{"compound": "gaseous SnMeCl", "system": "name: chloro(methyl)tin", "method": "ωB97M-V//ωB97X-D3(BJ)", "2S+1 (ground state)": 1}
{"compound": "gaseous FeF(CO)3⁻", "system": "anion of: tricarbonylfluoroiron", "method": "ωB97M-V//ωB97X-D3(BJ)", "remark": "spin-contaminated", "2S+1 (ground state)": 3}
{"compound": "gaseous VOCl2", "method": "ωB97M-V//ωB97X-D3(BJ)", "multiplicity of the electronic ground state": 2}
{"compound": "gaseous ZrCp⁻", "system": "anion of: (cyclopentadienyl)zirconium", "method": "ωB97M-V//ωB97X-D3(BJ)", "remark": "spin-contaminated", "2S+1 (ground state)": 3}
{"compound": "gaseous CoOBr", "system": "name: bromooxocobalt", "method": "ωB97M-V//ωB97X-D3(BJ)", "2S+1 (ground state)": 5}
{"compound": "gaseous Cu(acac)", "system": "acac: acetylacetonato", "method": "ωB97M-V//PBE0-D3(BJ)", "ground-state 2S+1": 1}
{"compound": "gaseous Fe(C2Me2)(CO)4", "system": "C2Me2: 2-butyne", "method": "ωB97M-V//PBE0-D3(BJ)", "ground-state 2S+1": 1}
{"compound": "gaseous RuO2I2", "system": "name: diiododioxoruthenium", "method": "ωB97M-V//ωB97X-D3(BJ)", "2S+1 (ground state)": 1}
{"compound": "gaseous acac⁺", "system": "rearranged, cation of: the neutral radical of the acetylacetonato ligand", "method": "ωB97M-V//ωB97X-D3(BJ)", "2S+1 (ground state)": 1}
{"compound": "gaseous IrF3(OH)", "system": "name: trifluoro(hydroxo)iridium", "method": "ωB97M-V//ωB97X-D3(BJ)", "2S+1 (ground state)": 4}
{"compound": "gaseous Cu(Me-amd)", "system": "Me-amd: N,N'-dimethylacetamidinato", "method": "ωB97M-V//PBE0-D3(BJ)", "ground-state 2S+1": 1}
{"compound": "gaseous S(NMe2)", "method": "ωB97M-V//PBE0-D3(BJ)", "ground-state 2S+1": 2}